r2SCAN+rVV10 predicts that polar orthorhombic (Pca21) ZrO2 with Al on 12.5% of the cation sites, Si on 6.25% of the cation sites and compensating vacancies on 3.12% of the O sites (stress-free, one quasi-random Zr26Al4Si2O62 cell) (remark: not checked against measurements; the polar phase is strongly distorted) has a lattice constant a of 5.263 Å, a lattice constant b of 5.004 Å and a lattice constant c of 5.027 Å.